- In3GaTe4, sheet, +1.5% uniaxial strain along a shortest lattice vector: HSE06@PBE ionisation energy 5.69 eV
- cadmium(II) bromide, two-dimensional (2D) nanosheet, uniaxial strain ε$_{yy}$ = -1%, y in-plane and ⊥ shortest lattice vector: BLYP ionisation energy 7.19 eV
- Hg$_6$TeS$_3$Se$_2$, two-dimensional (2D) nanosheet: HSE06@PBE (remark: doubtful) ionisation energy 5.63 eV
- Pb$_2$SSe, two-dimensional (2D) nanosheet: HSEsol (remark: doubtful) ionisation energy 4.66 eV
- WMoS$_3$Se, two-dimensional (2D) nanosheet, uniaxial strain ε$_{yy}$ = +1%, y in-plane and ⊥ shortest lattice vector: revTPSS (remark: doubtful) ionisation energy 5.92 eV
- ScGeBiTe$_4$, two-dimensional (2D) nanosheet, +1.5% in-plane biaxial strain: DFT (LDA) (remark: doubtful) ionisation energy 5.95 eV